When a neutral Va_{Ge} center in GeRu₂Sn (P4/mmm) (32-atom cell) is calculated with DFT (PBEsol), the DOS near E_F (about ±0.4 eV) is 0.408 states/eV per atom. We ran DFT-LDA on SSc₄ (R3̄m) and found that its DOS near E_F (about ±0.4 eV) is 1.403 states/eV per atom. We ran DFT-LDA on an Ir_{Pt} center in 1T-platinum(IV) selenide (P3̄m1) (1 in 18) and found that its DOS near E_F (about ±0.4 eV) is 0.239 states/eV per atom. We ran r2SCAN+SOC on a neutral In vacancy (next to 1 N and 3 P) in In4Al2N3P3 (Cm) (36-atom cell) and found that its DOS near E_F (about ±0.4 eV) is 0.098 states/eV per atom.